TaWS4, sheet
functional: r2SCAN meta-GGA
WF: 5.99 eV

trigonal MoS3TeW (P3m1)
functional: r2SCAN meta-GGA
calculated largest gap near EF: 0.610 eV
calculated energy gap between occupied and unoccupied states: 0.610 eV

(1 1 0) cubic B6Sr surface (Pm-3m), 8.9 Å thick layer
functional: DFT (PBEsol)
WF: 4.92 eV
observed: B6Sr (Pm-3m): work function 2.67 eV (thermionic emitter)

trigonal Mo2SSe7W2 (P3m1), point defect Se(Mo)× (site 2 of 2), 36-atom host supercell
functional: PBE+D3(BJ)
net μ_spin per cell: 0.100 μB
max. atomic spin moment ms: 0.033 μB